Q: What does PBE+D3(BJ) give for neutral V_Ga (site 1 of 4) in Ga4Se3S (No. 156) (32-atom supercell, referenced to the pure elements)?
A: The energy of formation is 2.72 eV.

Task: estimate the DFT (r2SCAN) result for neutral V_Ag (site 2 of 2) in CdAg4SrO4 (No. 5) (30-atom supercell, referenced to the pure elements) (remark: doubtful: it includes the strain energy of another functional's geometry).
Answer: energy of formation 1.23 eV

Task: estimate the DFT-PBEsol result for neutral W_Mo in MoWGeSi3 (No. 38) (36-atom supercell, referenced to the pure elements).
Answer: energy of formation 0.51 eV

Task: estimate the rSCAN result for neutral V_C in BaC2N2S2 (No. 15) (28-atom supercell, referenced to the pure elements) (remark: doubtful: it includes the strain energy of another functional's geometry).
Answer: energy of formation 1.95 eV

Q: What does DFT (LDA) give for neutral V_Si (site 2 of 6) in Ni5Pt3Si8 (No. 8) (32-atom supercell, referenced to the pure elements) (remark: doubtful: it includes the strain energy of another functional's geometry)?
A: The energy of formation is 2.38 eV.

Q: What does MACE-MPA-0 (machine-learned potential) give for neutral V_Mg in Sn4RuMg (No. 140) (24-atom supercell, referenced to the pure elements)?
A: The energy of formation is 0.62 eV.

Task: estimate the DFT (r2SCAN) result for neutral Si_i in SiGe (No. 166) (Ge-rich case, periodic cell with 64 atoms) (remark: doubtful: it includes the strain energy of another functional's geometry).
Answer: energy of formation 4.38 eV

Q: What does PET-MAD-S 1.6 (machine-learned potential) give for neutral P_i in Nb2AsP (No. 9) (32-atom supercell, referenced to the pure elements)?
A: The energy of formation is 2.68 eV.

Q: What does rVV10 give for neutral V_Sc in ScGe2SbTe5 (No. 156) (36-atom supercell, referenced to the pure elements)?
A: The energy of formation is 4.12 eV.

Task: estimate the DFT-PBEsol result for a neutral Te vacancy (site 1 of 3) in SnGe4Se2Te3 (Cm) (30-atom cell, from the pure elements).
Answer: energy of formation 2.29 eV

Q: What does PBE+D4 give for neutral As_Ga (site 2 of 2) in AlGaInAs3 (No. 6) (24-atom supercell, referenced to the pure elements) (remark: doubtful: it includes the strain energy of another functional's geometry)?
A: The energy of formation is 1.93 eV.

Q: What does PET-OMat-S (machine-learned potential) give for a neutral W vacancy (next to 2 Mo and 6 W) in WMo (C2/m) (24-atom cell, Mo-rich)?
A: The energy of formation is 3.27 eV.